We ran HSE06 on Cs5AgI4 (I4/mmm) and found that its calculated band gap is 2.13 eV.
When ZrTaIr2 (Pm) is calculated with SG4, the calculated band gap is 0.00 eV.
We ran r2SCAN+SOC on SrPdCu2 (R-3m) (fixed SrAgCu2 cell) and found that its calculated band gap is 0.00 eV.
When SnS2 (R-3m) (uniaxial strain ∥ [1-100]: +4.5%) is calculated with mTASK, the calculated band gap is 2.04 eV. As measured, SnS2 (P-3m1) has a band gap of 2.22 eV (single crystal, n-type, grown by chlorine vapor transport).
When In4GeS3 (I4/mmm) (uniaxially strained by +2% along [100], zero transverse strain) is calculated with HSE12, the calculated band gap is 0.00 eV.
We ran LDA on V2O5 (P-1) (under 12 GPa pressure) and found that its calculated band gap is 0.88 eV. In the lab, V2O5 (orthorhombic, Pmmn) at ambient pressure shows an optical gap of 2.2 eV (single crystal, optical absorption edge).
We ran HSE06 on VTe2 (P-6m2) (+2% biaxial strain parallel to (0001)) and found that its calculated band gap is 0.00 eV.
When In5NP4 (R3m) (uniaxial strain ∥ [0001]: +3%) is calculated with HSE06, the calculated band gap is 0.00 eV.
We ran HSE06+D3(BJ) on Nb2O2IBr3 (P1) (+3% uniaxial strain along [010]) and found that its calculated band gap is 1.69 eV.
We ran HSE06 on CuIn2AsSe2 (I-4m2) and found that its calculated band gap is 0.52 eV.
When In2GaAlSe4 (C2) ((001) plane strained biaxially by +4.5%, remaining dimensions unchanged) is calculated with LDA, the calculated band gap is 1.17 eV.
We ran HSE06+D3(BJ) on Pt5S3Se5Te2 (P3m1) (under 4 GPa pressure) and found that its calculated band gap is 0.00 eV.